Computed values

## tetragonal SrSn$_8$ [No. 139]
DFT (r2SCAN) results
zz component of the Sr electric-field-gradient tensor in its principal axis system: 0.32 ×10²¹ V/m²
Sr-site field-gradient asymmetry parameter: 0.00
Sr quadrupolar coupling constant C$_Q$ (absolute value): 2.38 MHz
highest nuclear quadrupole resonance frequency of strontium: 0.397 MHz